With DFT (r2SCAN), we obtain for Ni2GeSi (P4/nmm) an a of 3.200 Å, a c of 9.495 Å, a D$_{calc}$ of 7.450 g/cm³ and a mean NN distance of 2.317 Å.
Measurements on Ba2CaCu2Tl2O8 (I4/mmm) at ambient pressure find a density of 7.46 g/cm³. Measurements on Ba2CaCu2Tl2O8 (Tl-2212, I4/mmm) at ambient pressure find a = 3.855, c = 29.31 Å (polycrystal, powder X-ray diffraction). With DFT (r2SCAN), we obtain for Tl-2212 (Ba$_2$CaCu$_2$Tl$_2$O$_8$) (under 16 GPa pressure) an a of 3.714 Å, a c of 28.43 Å, a D$_{calc}$ of 8.289 g/cm³, a mean NN distance of 2.063 Å, a shortest Ca–neighbor distance in the first coordination shell of 2.377 Å and a longest Ca–neighbour distance in the first coordination sphere of 2.377 Å.
With DFT-PBEsol, we obtain for Al3 As1 In1 N3 (No. 8) (remark: doubtful: the k-mesh, or the interpolation on it, may be too coarse) an a of 13.11 Å, a b-axis lattice constant of 3.185 Å, a c of 6.928 Å and an average As-site bond length (4 nearest neighbors) of 2.595 Å.
With DFT-PBEsol, we obtain for Bi3 Co2 Mn1 S6 (No. 12) an a of 5.850 Å, a b-axis lattice constant of 10.14 Å, a c of 8.155 Å, a D$_{calc}$ of 7.020 g/cm³, a mean NN distance of 2.390 Å and a β angle of the conventional unit cell of 104.1 °.